Simulation summary

Crystal, Symmetry, Case, Functional, Result
HfTi4S3Se7, "P3m1, #156", (0001) plane strained biaxially by -1.2%, DFT (PBEsol), DOS within ~0.4 eV of EF 0.268 states/eV per atom
Li5NCl2, "R-3m, #166", [1-100] axis strained uniaxially by +1.5%, DFT (r2SCAN), ε(0) 10